Simulation summary

vdW-DF2 run on intermetallic Fe₂CoPd₉ in P4/mmm, no. 123 finished: density of states N(E) averaged over approximately EF ± 0.4 eV = 1.139 states/eV per atom, spin polarisation in the vicinity of the Fermi level = -53.20 %, maximum site-projected spin moment = 3.126 Bohr magnetons
r2SCAN meta-GGA run on lithium sulfide in Pnma, no. 62, (010) surface plane, t_film = 9.4 Å finished: electron affinity (EA) = 1.5 eV
HSE06 hybrid DFT run on Zr₆C₂N, (101)-oriented film, ~10 Å thick ({301} of the parent tetragonal lattice) (remark: doubtful: this k-mesh is coarse for a metal) finished: work function = 3.1 eV
PET-OMat-S (machine-learned potential) run on intermetallic MgZrRhIn in F4̄3m, no. 216, neutral antisite magnesium on the rhodium sublattice (Mg_Rh), 32-atom simulation cell, with respect to the elemental phases finished: energy of formation = 2.7 eV
MACE-MPA-0 (machine-learned potential) run on GaIn₅P₄Sb₂ in C222, no. 21, neutral antisite antimony on the phosphorus sublattice (Sb_P), 24-atom simulation cell, with respect to the elemental phases finished: energy of formation = 0.4 eV
HSE06+D3(BJ) run on SnH₂F₂ in P2₁, no. 4 finished: calculated direct gap Eg,dir = 5.031 eV
PBEsol+DMFT run on intermetallic Co₂CuAl₂ in Fmmm, no. 69 finished: maximum long-time d-shell magnetic moment in the paramagnetic phase = 0.558 Bohr magnetons, largest instantaneous d-shell moment m_inst = 1.462 Bohr magnetons, quasiparticle mass enhancement factor m*/mb = 2.071
HSE06 hybrid DFT run on Cu2GeTe3 in Cm, Zn substituting for Ge, 1 in 5 finished: density of states N(E) averaged over approximately EF ± 0.4 eV = 0.229 states/eV per atom
r2SCAN+rVV10 run on 1T-PtSe2 in P-3m1 finished: density of states N(E) averaged over approximately EF ± 0.4 eV = 0.205 states/eV per atom
r2SCAN meta-GGA run on β-beryllium oxide, rhodium on the beryllium site (Rh_Be), on 1 of 16 sublattice sites (remark: doubtful: two programs disagree under PBEsol) finished: maximum site-projected spin moment = 2.156 Bohr magnetons
DFT-LDA run on MgInAl in I4mm, neutral In vacancy, 27-atom cell finished: density of states N(E) averaged over approximately EF ± 0.4 eV = 0.448 states/eV per atom
HSEsol run on Ca3Ni7Si2 in R-3m finished: density of states N(E) averaged over approximately EF ± 0.4 eV = 0.351 states/eV per atom
HSE06 hybrid DFT run on lead tin selenide (Pb₃Sn₂Se₅), (010)-oriented film, t_film ≈ 9 Å, surface ∥ parent {100}_cubic, outermost Sn → Mg finished: ionization potential (IP) = 4.6 eV
r2SCAN+rVV10 run on intermetallic Mo₂CuAl₉ in P312, no. 149, neutral antisite copper on the molybdenum sublattice (Cu_Mo) (next to 12 Al), 36 atoms/cell finished: density of states N(E) averaged over approximately EF ± 0.4 eV = 0.378 states/eV per atom
HSE06 hybrid DFT run on yttrium sulfide in Pnma, no. 62 finished: a = 10.61 Å, lattice constant b = 3.863 Å, unit-cell edge length c = 10.47 Å, crystal density = 4.242 g/cm3, average nearest-neighbour interatomic distance = 2.769 Å, shortest interatomic distance d_min = 2.738 Å [expt.: Y2S3 (δ, P21/m): density 3.87 g/cm³]
PBEsol+DMFT run on intermetallic Mg₆CoSn₂ in P6̄2m, no. 189 finished: maximum long-time d-shell magnetic moment in the paramagnetic phase = 0.198 Bohr magnetons, largest instantaneous d-shell moment m_inst = 1.255 Bohr magnetons
PBEsol+DMFT run on rubidium cobalt selenide (Rb₂CoSe₂) in Ibam, no. 72 (remark: not the ground state) finished: maximum long-time d-shell magnetic moment in the paramagnetic phase = 2.844 Bohr magnetons, largest instantaneous d-shell moment m_inst = 2.877 Bohr magnetons
HSE06+D3(BJ) run on zirconium vanadium selenide (Zr₂VSe₆) in R3̄, no. 148 (remark: doubtful: it includes the strain energy of another functional's geometry) finished: formation energy from the elements = -1.3 eV/atom
r2SCAN+D4+SOC run on Cd4ZnS5 in R3m, (11-20) surface, 8.1 Å film (remark: doubtful: it includes the strain energy of another functional's geometry) finished: surface energy = 0.5 J/m^2
HSE06 hybrid DFT run on corundum-type vanadium sesquioxide in R3̄c, no. 167, (112̄0) surface plane, t_film = 7.2 Å (remark: doubtful) finished: electron affinity (EA) = 4.1 eV
r2SCAN meta-GGA run on intermetallic FeCo₈Ni₃ in P3̄1m, no. 162, neutral antisite nickel on the cobalt sublattice (Ni_Co) (next to 8 Co, 1 Fe and 3 Ni), 36 atoms/cell finished: avg. 1NN radial relaxation around the defect (+ outward, − inward) = -0.006 Å, max. displacement of host atoms = 0.023 Å
mTASK run on rubidium sodium erbium fluoride (Rb₂NaErF₆) in Fm3̄m, no. 225 finished: maximum site-projected spin moment = 2.776 Bohr magnetons
DFT-LDA run on Li2IrBr6 in R-3 finished: density of states N(E) averaged over approximately EF ± 0.4 eV = 0.650 states/eV per atom
r2SCAN+SOC run on Zr₃SSe₃Te₂ in P3m1, no. 156, arsenic on the tellurium site (As_Te) (site 1 of 2), on 1 of 8 sublattice sites (remark: doubtful: it includes the strain energy of another functional's geometry) finished: substitution energy E_sub = 1.1 eV
DFT (PBEsol) run on SrBiSe2F, Ge substituting for Bi in a sheet, 1 in 4 (remark: doubtful) finished: work function = 5.3 eV
r2SCAN meta-GGA run on intermetallic BaMgAu₂Ga in I4̄m2, no. 119, (100) surface plane, t_film = 4.4 Å finished: surface energy = 0.8 J/m^2
HSE06 hybrid DFT run on fluorite plutonium dioxide, phosphorus on the oxygen site (P_O), doped with 6.25% phosphorus finished: total spin moment per cell = 31 Bohr magnetons, maximum site-projected spin moment = 3.656 Bohr magnetons
DFT (PBEsol) run on arsenic telluride, isolated sheet finished: electron affinity (EA) = 4.2 eV
r2SCAN meta-GGA run on intermetallic TiPtCu₄ in F4̄3m, no. 216, palladium on the platinum site (Pd_Pt), doped with 25% palladium finished: density of states N(E) averaged over approximately EF ± 0.4 eV = 0.482 states/eV per atom
DFT (PBEsol) run on hafnium germanate in P4/nbm, no. 125, yttrium on the hafnium site (Y_Hf), on 1 of 8 sublattice sites finished: substitution energy E_sub = 2.0 eV
HSEsol run on hexagonal Sb2Te in P-3m1, Be substituting for Sb (site 1 of 3), 1 in 24 finished: density of states N(E) averaged over approximately EF ± 0.4 eV = 0.123 states/eV per atom
HSE06 hybrid DFT run on MgY5Sc4 in P4/mmm, (110) surface, 9.7 Å film (remark: doubtful: it includes the strain energy of another functional's geometry) finished: surface energy = 1.0 J/m^2